| crystal | symmetry | case | functional | surface energy [J/m2] |
|---|---|---|---|---|
| tetragonal Cu$_3$GaSe$_4$ | I-42m | (112) face | r2SCAN | 0.5 |
| monoclinic Th$_5$Rh$_2$ | C2/c | (20-1) face | r2SCAN | 1.2 |